First-principles data

β-Si3N4(0001) with 6.0 NH2 and 6.0 NH per nm², C atom (in C6H18N3Zr; bonded to 3 H and N; one of 2 alike) of the adsorbed product of the step N-Zr(NEtMe)3* + NH3 → N-Zr(NH2)(NEtMe)2* + HNEtMe (earlier: Zr(NEtMe)4 binds at N-H and loses NEtMe as HNEtMe), coverage 0.67 per nm² | r²SCAN ΔSCF on r²SCAN+rVV10 geometries (remark: not checked against measurements; the product may have lower forms) | ΔE$_{B}$ C 1s relative to Zr(NEtMe)4 in the gas phase, C with 3 H and N neighbours, averaged over 4 atoms -1.53 eV | initial-state part of the C 1s shift (relative to C bonded to 3 H and N in gaseous Zr(NEtMe)4, a mean over 4 such atoms) -0.92 eV | final-state (screening) part of the C 1s shift (relative to C bonded to 3 H and N in gaseous Zr(NEtMe)4, a mean over 4 such atoms) -0.61 eV
bare (110)-oriented surface of rutile-structured TiO$_{2}$, C atom (in C2H5Zn; bonded to 2 H, C and Zn) of the adsorbed product of the step ZnEt2 → ZnEt* + Et*, θ = 0.87 nm⁻² | HSE06 ΔSCF on r²SCAN+rVV10 geometries (remark: not checked against measurements; the product may have lower forms) | ΔBE(C 1s) relative to C bonded to 2 H, C and Zn in gaseous ZnEt2 -0.03 eV
Ru(0001), with a quarter layer of O in hcp hollows (2×2), C atom (in CH3O; bonded to 3 H and O) of the adsorbed product of the step MeOH → OMe* + H* (MeOH dissociates at a bond to H), coverage 0.99 per nm² | RPBE ΔSCF on r²SCAN+rVV10 geometries (remark: not checked against measurements; the product may have lower forms) | core-level C 1s binding-energy shift (relative to C bonded to 3 H and O in gaseous MeOH, after adding the adsorbate-free surface's work function) -1.60 eV
C in Fd-3m, Be on C's site next to Be on C's site, charge -2, atom: C with 3 C at 1.51 to 1.53 Å and 1 Be at 1.60 Å, 1.6 Å from the defect | HSE06 ΔSCF on r²SCAN geometries (remark: such values missed their lab check; one k-point can split like atoms by about 0.3 eV) | C 1s binding energy shift with respect to the pristine bulk -3.75 eV
α-cristobalite SiO$_{2}$(101) with 4.9 Q³ silanols/nm², C atom (in C6H16HfN2O; bonded to 3 H and N; one of 2 alike) of the adsorbed product of the step O-Hf(NEtMe)3* + O → O-HfO(NEtMe)2* + NEtMe (earlier: Hf(NEtMe)4 binds at O-H and loses NEtMe as HNEtMe), θ = 0.61 nm⁻² | HSE06 ΔSCF on r²SCAN+rVV10 geometries (remark: not checked against measurements; the product may have lower forms) | C 1s CLS referenced to C bonded to 3 H and N in free Hf(NMeEt)4, average of 4 like atoms 0.44 eV
OH-terminated m-HfO$_{2}$($\bar{1}$11) (terminal OH: 2.3 nm⁻², bridging OH: 2.3 nm⁻²), C atom (in a molecule with no bond to the surface; bonded to H, 2 C and Ru; one of 8 alike) of intact adsorbed Ru(EtCp)2, θ = 0.76 nm⁻² | PBEsol ΔSCF on r²SCAN+rVV10 geometries (remark: not checked against measurements) | core-level C 1s binding-energy shift (relative to C bonded to H, 2 C and Ru in gaseous Ru(EtCp)2, a mean over 8 such atoms) -0.33 eV
SiO$_{2}$ on the {0001} faces of 4H-SiC, C atom (bonded to 1 C at 1.69 Å and 3 Si at 1.91 to 1.96 Å; bonded to the added C; 6.4 Å into the 4H-SiC from the interface at the Si face (0001) of 4H-SiC) at C on Si's site (charge 0; 5.8 Å into the 4H-SiC from the interface at the Si face (0001) of 4H-SiC) in a stack | r²SCAN ΔSCF on HSE06 geometries (remark: atoms' shifts narrowly missed their lab check; one small model of the interface) | C 1s BE shift vs. the same atom without the defect 0.62 eV
hydroxylated monoclinic ZrO2(-111), with 4.5 bridging OH per nm², C atom (bonded to 3 H and C; one of 4 alike) of intact adsorbed Si(OEt)4, coverage 0.75 per nm² | r²SCAN ΔSCF on r²SCAN+rVV10 geometries (remark: not checked against measurements; a bond of the surface opens) | core-level C 1s binding-energy shift relative to C bonded to 3 H and C in gaseous Si(OEt)4 -0.46 eV | initial-state part of the C 1s shift (relative to C bonded to 3 H and C in gaseous Si(OEt)4) 0.54 eV | final-state (screening) part of the C 1s shift (relative to C bonded to 3 H and C in gaseous Si(OEt)4) -1.00 eV
bare α-Al2O3(0001), C atom (bonded to 3 H and C; one of 2 alike) of intact adsorbed HNEt2, coverage 0.73 per nm² | r²SCAN ΔSCF on r²SCAN+rVV10 geometries (remark: not checked against measurements) | core-level C 1s binding-energy shift (relative to C bonded to 3 H and C in gaseous HNEt2) -0.32 eV | initial-state part of the C 1s shift (relative to C bonded to 3 H and C in gaseous HNEt2) 0.59 eV | final-state (screening) part of the C 1s shift (relative to C bonded to 3 H and C in gaseous HNEt2) -0.91 eV
bare C54-TiSi2(001), C atom (bonded to H and 2 C, and to Ti of the surface; one of 3 alike) of intact adsorbed Pt(MeCp)Me3, coverage 0.64 per nm² | PBEsol ΔSCF on r²SCAN+rVV10 geometries (remark: not checked against measurements; the thin slab distorts; the surface is metastable, as it has a lower form; partly dissociated, with a bond stretched by over 18%; at best metastable, as a reacted form is lower) | core-level C 1s binding-energy shift (relative to C bonded to H, 2 C and Pt in gaseous Pt(MeCp)Me3, a mean over 3 such atoms, after adding the adsorbate-free surface's work function) -1.94 eV
bare Ge(100) in the p(2×2) buckled-dimer reconstruction, C atom (bonded to H and 2 C; one of 3 alike) of intact adsorbed pyridine, θ = 0.78 nm⁻² | PBEsol ΔSCF on r²SCAN+rVV10 geometries (remark: not checked against measurements; less sure, as electrons probably drifted into a level that the hole pulls down) | C 1s core-level shift with respect to C with H and 2 C neighbors in free pyridine, mean over 3 such atoms -0.61 eV
bare Cu2O(111), C atom (bonded to H and 2 O) of intact adsorbed HCOOH, coverage 0.81 per nm² | PBEsol ΔSCF on r²SCAN+rVV10 geometries (remark: not checked against measurements; another termination may be more stable; the surface is metastable, as it has a lower form; partly dissociated, with a bond stretched by over 18%; includes a rearrangement of the slab; less sure, as electrons probably drifted into a level that the hole pulls down) | C 1s core-level shift relative to C bonded to H and 2 O in gas-phase HCOOH -2.66 eV
Si0.5Ge0.5(100)-(2×1), with one Cl on each dimer atom, C atom (in CH3; bonded to 3 H, and to Ge of the surface) of reacted GaMe3 (split into C2H6ClGa (with Cl from the slab, on Cl) and CH3 (on Ge)), coverage 0.82 per nm² | r²SCAN ΔSCF on r²SCAN+rVV10 geometries (remark: not checked against measurements; one random arrangement of the alloy; other products may be lower) | E$_{B}$(C 1s) − E$_{B}$(C 1s, C bonded to 3 H and Ga in gas-phase GaMe3) -0.18 eV | initial-state component of the C 1s core-level binding energy shift, referenced to C bonded to 3 H and Ga in isolated gas-phase GaMe3 1.88 eV | relaxation part of the C 1s core-level binding-energy shift relative to C with 3 H and Ga neighbors in isolated gas-phase GaMe3 -2.06 eV
clean Mo(110) surface, C atom (bonded to H and 2 C, and to 2 Mo of the surface) of intact adsorbed 2,2,6,6-tetramethyl-3,5-heptanedione (enol), θ = 0.65 nm⁻² | RPBE ΔSCF on r²SCAN+rVV10 geometries (remark: not checked against measurements) | core-level C 1s binding-energy shift (relative to C bonded to H and 2 C in gaseous Hthd, after adding the adsorbate-free surface's work function) -0.87 eV
4H-silicon carbide, B$_\text{Si}$–C$_\text{Si}$ pair, 4H polytype, charge +1, on the Si site with 4 C at 1.88 to 1.89 Å, atom: C with 4 C at 1.50 to 1.86 Å, part of the defect | r²SCAN ΔSCF (remark: such values missed their lab check) | C 1s BE shift referenced to the mean over C sites in the pristine host 3.99 eV | initial-state term of ΔE$_{B}$(C 1s) (reference: mean over C sites in the perfect lattice) 4.19 eV | final-state relaxation contribution to the C 1s BE shift from the perfect-lattice C site average -0.20 eV
clean Cu(111) surface, C atom (in C2H5N; bonded to 2 H and N) of the adsorbed product of the step NMe2* → MeN=CH2* + H* (earlier: NMe2 is adsorbed alone), θ = 1.14 nm⁻² | PBEsol ΔSCF on r²SCAN+rVV10 geometries (remark: not checked against measurements; the product may have lower forms) | core-level C 1s binding-energy shift (relative to C bonded to 3 H and N in gaseous HNMe2, after adding the adsorbate-free surface's work function) -1.52 eV